Calculations on the (1 0 0) facet of NbTiO4 in I-4m2 (d_slab = 3.9 Å) with PBEsol yield a WF of 3.99 eV.